Simulation summary

SnMg2S3O (Cm) (shear strain of +1.8% between the [001] and [010] directions) was studied in DFT-PBEsol (remark: without LO-TO splitting), where its top zone-centre optical mode equals 558 cm⁻¹.

Within PET-OMat-S (machine-learned potential), RuCo2Si2 (I4/mmm) (ε_biax = +2% in the (001) plane, all other strains zero) (remark: without LO-TO splitting) is found to have a top zone-centre optical mode of 486 cm⁻¹.

ordered Cd0.5Mg0.5Se (Pmc21) was studied in hybrid DFT (HSE06) (remark: without LO-TO splitting), where its top zone-centre optical mode equals 285 cm⁻¹.

In3SbSe2 (Immm) (P = 0.5 GPa) was studied in DFT (r2SCAN) (remark: without LO-TO splitting), where its top zone-centre optical mode equals 163 cm⁻¹.

Within DFT-PBEsol, ordered Mg0.5Cd0.5HOCl (P3m1) (remark: without LO-TO splitting) is found to have a top zone-centre optical mode of 3579 cm⁻¹.

SnZn2Zr2 (Cmmm) was studied in DFT-PBEsol (remark: without LO-TO splitting), where its top zone-centre optical mode equals 259 cm⁻¹.

BiPS2I2 (Pm) was studied in PET-OMat-S+D3(BJ) (machine-learned potential) (remark: without LO-TO splitting), where its top zone-centre optical mode equals 406 cm⁻¹.

Within hybrid DFT (HSE06), In2Sc4AsTe (Cmmm) (remark: without LO-TO splitting) is found to have a top zone-centre optical mode of 248 cm⁻¹.

Ga6InAs5Sb2 (Imm2) (P = 1.5 GPa) was studied in DFT (r2SCAN) (remark: without LO-TO splitting), where its top zone-centre optical mode equals 272 cm⁻¹.

ZrCd6O8 (Fm-3m) was studied in vdW-DF2 (remark: without LO-TO splitting), where its top zone-centre optical mode equals 548 cm⁻¹.

RuNb3 (Fm-3m) was studied in HISS (remark: doubtful: differences from other cells or methods may come from unequal k-meshes, smearings or other settings; without LO-TO splitting), where its top zone-centre optical mode equals 245 cm⁻¹.

ZnSc3N (Pm-3m) was studied in DFT (LDA) (remark: without LO-TO splitting), where its top zone-centre optical mode equals 504 cm⁻¹.